Simulation summary

Within DFT-r2SCAN, Re(i) migration in HfC (space group Fm-3m) is found to have a Q_Bader(Re), lowest-energy state of 0.49 e, a magnetic moment of the rhenium atom in the minimum-energy configuration of 0 μ_B, a defect relaxation volume in the ground state of 27.5 Å3, a closest Re-C contact in the lowest-energy structure of 1.95 Å and a closest Re-Hf contact in the lowest-energy structure of 2.25 Å.

Al(CH3)2Cl(ads) → Al(CH3)2(ads) + Cl(ads) on Al-terminated Al3Ta(110), N(CH3)2-precovered at 3.6 nm⁻² (1.4 nm² cell) was studied in harmonic transition-state theory on r²SCAN+rVV10//rev-vdW-DF2 (remark: the same calculation in rev-vdW-DF2 missed its lab check on clean surfaces' barriers; the layer rearranges into a higher form than its reference, and a lower one may exist; may be too fast, as any rise to the separated fragments isn't counted), where its log10 of the forward rate constant in s⁻¹ at 200 °C equals 6.4, its log10 of the forward rate constant in s⁻¹ at 300 °C equals 7.7, its log10 of the forward rate constant in s⁻¹ at 400 °C equals 8.6 and its base-10 logarithm of the reaction probability per incident gas molecule at 300 °C, if not blocked by the layer equals -4.0.

o-Hf0.5Zr0.5O2 (Pca2₁, polar) ((101) film at 0% biaxial strain, one quasi-random Hf16Zr16O64 cell, uniform polarization reversal with the polar and spacer layers swapping roles) was studied in r²SCAN+rVV10 (remark: not checked against measurements), where its spontaneous polarization Ps (half the switched charge along c) equals 53.8 μC cm⁻² and its out-of-plane spontaneous polarization equals 38.8 μC cm⁻².

A substitutional beryllium impurity at the indium site next to a phosphorus-on-indium antisite (Be(In)–P(In)) in zinc-blende InP (space group F-43m) (charge 0, Cs symmetry, local vibrational mode: the 2nd highest of 13 found about its light atoms) was studied in HSE06 at r²SCAN's lattice (remark: further local modes may be missing), where its vibrational wavenumber in the harmonic approximation using a cell with 64 sites and a single k point equals 460 cm^-1.

Within harmonic transition-state theory on RPBE//rev-vdW-DF2, the surface reaction MoO2(HBr)(NH2)Br(ads) → MoO2(NH2)Br(ads) + HBr(ads) on Mo/N-terminated β-Mo2N(001) (remark: the program warned about an electronic state; no saddle was found on the path) is found to have a log10 of the forward rate constant in s⁻¹ at 200 °C of 13.0, a log10 of the forward rate constant in s⁻¹ at 300 °C of 13.1, a log10 of the forward rate constant in s⁻¹ at 400 °C of 13.1 and a log10 kb (s⁻¹ per site, unit coverages) at 300 °C of 13.0.

The reaction N(surface) + 3/2 F2(g) → 3 F(surface) + 1/2 N2(g) on initially bare ZrN(100), after replacing 9.5 N per nm² by 3 F each (0.84 nm² cell) was studied in rev-vdW-DF2//r²SCAN+rVV10 (remark: not checked against measurements; a rebuilt layer, which a real surface needn't reach; its electronic state is in doubt), where its mean energy of reaction for building up this coverage from zero equals -10.77 eV.

Within DFT-r2SCAN, an Ir atom dissolved interstitially in amorphous GeSe2 (charge +2, Fermi level at mid-gap, mean over cells' lowest sites) (remark: not checked against measurements; a learned potential made the glass; the guest binds to a flaw of the glass in some cells) is found to have a solution energy with bulk iridium as the reference state of 0.69 eV and a solution energy relative to a free Ir atom of -6.41 eV.

Within r²SCAN+rVV10 on r²SCAN geometries, an Ni atom dissolved interstitially in amorphous As2Se3 (charge +1, mean over cells) (remark: the same calculation in r2SCAN missed its lab check; a learned potential made the glass; the guest binds to a flaw of the glass in some cells; a lower path may be missing) is found to have an overall barrier to travel 10 Å from the most stable position of 0.97 eV.

Within transition-state theory with Eckart tunneling on ωB97M-V//ωB97X-D3(BJ) (ωB97X-V for some structures), gas-phase silyl group transfer between ReCl5 and Si2H6 producing Re(SiH3)Cl4 and SiH3Cl (remark: not checked against measurements; a lower saddle may exist; part of the path wasn't followed, so the barrier may be higher; strong spin-orbit coupling is left out) is found to have a log10 k at 100 °C (high-pressure limit, k in cm³ molecule⁻¹ s⁻¹) of -27.3, a log10 k at 200 °C (high-pressure limit, k in cm³ molecule⁻¹ s⁻¹) of -24.6, a log10 k at 300 °C (high-pressure limit, k in cm³ molecule⁻¹ s⁻¹) of -22.9 and a log10 k at 400 °C (high-pressure limit, k in cm³ molecule⁻¹ s⁻¹) of -21.6.

Within LAK on r²SCAN geometries, a Zn atom (bonded to 4 O and 1 H; to 4 O without the defect; 1.82 Å from the defect) at interstitial H (charge -1; as H on metal; nearest metals Zn at 1.7 Å, Zn at 1.8 Å, Ga at 3.0 Å, Ga at 3.1 Å and Ga at 3.1 Å) in a-Ga-Zn-O (cation ratio Ga:Zn = 1:1) (remark: such values missed their lab check; a learned potential made the glass; usually not the lowest form at this charge; the sign means little, as η is near 1) is found to have a ⁶⁷Zn C_Q of 23.9 MHz.

The recoil ejection of Cl from the surface of hydroxylated α-Al2O3(0001), with 15.3 bridging OH per nm², then modified (added HCl: 0.7 per nm²) (kick along the outward normal to the Cl atom, which has no covalent bonds to the surface and is outermost, 1.37 nm² cell at 0 K, one trajectory after a recoil of 6.084 eV) was studied in r²SCAN molecular dynamics, where its peak magnitude of the restoring force acting on the Cl recoil equals 1.41 eV/Å, its chlorine height increase Δh at peak force equals 0.74 Å, its polar angle of the outgoing velocity as the Cl comes free equals 2 degrees, its E∥ of Cl as it clears the surface equals 0.00 eV, its slab KE as Cl clears the surface equals 0.07 eV and its largest slab-atom displacement at the moment the ejected Cl comes clear equals 0.28 Å.

Within PBEsol ΔSCF on HSE06 geometries, a Si atom (bonded to 2 O at 1.64 to 1.66 Å, 1 N at 1.80 Å and 1 Si at 2.58 Å; 1.5 Å from the defect's centre; 2.6 Å into the amorphous SiO2 from the interface at the Si face (0001) of 4H-SiC) at an O vacancy (charge 0; 3.9 Å into the amorphous SiO2 from the interface at the Si face (0001) of 4H-SiC) in a stack of SiO2/4H-SiC structure (polar faces) after nitridation (remark: atoms' shifts narrowly missed their lab check; one small model of the interface; the frozen core made Si's shifts 12% too large in test molecules) is found to have a XPS binding-energy shift of Si 2p from the same atom's defect-free value of -0.64 eV, an initial-state contribution to the Si 2p core-level shift relative to the same atom without the defect of -0.07 eV and a final-state (screening) contribution to the Si 2p binding energy shift relative to the same atom in the defect-free structure of -0.57 eV.